With r2SCAN+rVV10, we obtain for a vacuum-separated HfO2 (-111) slab containing 6 cation layers and constructed from the monoclinic structure (space group P21/c) (both faces carrying 2 H2O each, Al-doped (2 Al for Hf, 1 V_O) per 44 Å² cell, dopants just beneath the outermost cation layer) (remark: not checked against measurements; sensitive to the arrangement of H) a change on doping in the vacuum-level step (face near the dopants minus far face) of -0.39 eV.

With BEEF-vdW + harmonic transition-state theory on rescaled rev-vdW-DF2 geometries and vibrations, we obtain for outward migration of atomic oxygen at the scandium-terminated (010) surface of ScSi (axes c < a < b, 1.7 O atoms/nm², from the most stable site within 2.15 Å below the surface to the most stable surface site) (remark: not checked against measurements; run without spin, though it may be magnetic) a log10 of the rate constant in s⁻¹ (200 °C) of -1.3, a log10 of the rate constant in s⁻¹ (300 °C) of 1.2 and a log10 of the rate constant in s⁻¹ (400 °C) of 2.9.

Calculations on Ir_Si at the 90° Shockley partial in Si in Fd-3m (Burgers vector 1/6⟨112⟩, line along ⟨110⟩, glide plane (111), core structure: glide set, with the double-period reconstruction, one defect per 15.4 Å of line) with HSE06 on r2SCAN geometries (remark: the same calculation in r2SCAN missed its lab check) yield a binding energy to the dislocation (positive if they attract, Fermi level 0.09 eV above the valence band) of 0.16 eV and a binding energy to the dislocation (positive if they attract, Fermi level 0.97 eV above the valence band) of 1.29 eV.

Calculations on Si2Cl6 on Ni-terminated δ-Ni2Si(100) (b < a < c setting) with 13.4 Si nm⁻² preadsorbed (A = 1.05 nm²) with rev-vdW-DF2 yield a net Bader charge on the adsorbate of -0.07 e, a work function change on adsorption of -0.11 eV and a highest harmonic wavenumber of the adsorbate of 583 cm-1.

With DFT-r2SCAN, we obtain for an In substitutional on Os in OsAl in Pm-3m (remark: not checked against measurements) a solution energy (against bulk In and bulk Os) of 1.09 eV.

Calculations on interstitial O near the a-Al2O3/a-SiO2 interface (a-Al2O3 side, 4.7 Å from interface 1, nearest neighbors 2 Al and 1 O (q = +1), 3 Al (q = -2)) with DFT-HSE06 (remark: one site in one model; shallow levels aren't counted; includes a wider rearrangement of the stack; the defect moves or rebonds away from this site; its depth differs with its charge) yield a stable charge with the Fermi level at the VBM of amorphous Al2O3 of 1 e and a stable charge with the Fermi level at the CBM of amorphous Al2O3 of -2 e.

With DD-PBE0 on HSE06 geometries, we obtain for a Si substitutional on Al adjacent to a Zn substitutional on Al in α-Al2O3 (charge -1, spin 1/2, about C1 symmetry, nucleus: Al with 6 O at 1.84 to 1.97 Å, 3.37 Å from the atom with the most spin) (remark: this charge is never the stable one) a quadrupole coupling eQVzz/h of ²⁷Al of 2.65 MHz and a net spin on the atom (in its Voronoi cell) of 0.005 electrons.

With PBEsol ΔSCF on r2SCAN+rVV10 geometries, we obtain for a C atom (in C2H6Al; bonded to 3 H and Al, and to Cu of the surface) of the adsorbed product of the step AlMe3 → AlMe2* + Me* on bare Cu(110) (coverage 0.93 per nm²) (remark: its lab check passed, but had no case like this; the product may have lower forms) a core-level C 1s binding energy (from the Fermi level, calibrated to one measured line) of 283.76 eV.

With DFT-r2SCAN, we obtain for decohesion at a (111) layer of lithium atoms substituting for iridium in Ir in Fm-3m (Li at the cleaved surface after relaxation, Li areal density 3.91 nm⁻², i.e. 1 per 4 in-plane primitive cells, uncharged cell, interlayer spacing 2.22 Å at the cut) a Bader charge of Li of 0.87 e, a shortest Li-Ir distance of 2.744 Å and a height of Li above the outermost host atom of 0.38 Å.

With HSE06 ΔSCF on r2SCAN geometries, we obtain for a C substitutional on B adjacent to a Mg substitutional on B in hexagonal BN (at the measured lattice, charge 0, atom: Mg with 4 N at 1.88 to 2.20 Å, part of the defect) (remark: such values missed their lab check, which had only other elements; the frozen core may make Mg's shifts 10 to 20% too large) a core-level Mg 2p binding-energy shift (relative to Mg on B's site at charge -1) of 1.35 eV.

Calculations on an O vacancy holding one H (charge 0; with one electron trapped on metals) in amorphous ternary oxide containing indium and gallium in a mole ratio of 3 to 1 with HSE06 on r2SCAN geometries (remark: not checked against measurements; a learned potential made the glass; such forms are almost never the stable ones; some sites may ionize in a larger cell) yield a standard deviation of the whole ESR pattern from In, Ga and H hyperfine splittings (mean over 6 sites) of 349.1 mT, a standard deviation of the whole ESR pattern from In, Ga and H hyperfine splittings (lowest of 6 sites) of 72.8 mT, a standard deviation of the whole ESR pattern from In, Ga and H hyperfine splittings (highest of 6 sites) of 718.5 mT and a scatter (1σ) of the standard deviation of the whole ESR pattern from In, Ga and H hyperfine splittings (over 6 sites) of 244.9 mT.

Calculations on the H_i-O_i defect pair in Rh in Fm-3m (supercell, N_sites = 108) with DFT-r2SCAN yield a H-O distance (in the most stable configuration found) of 4.12 Å.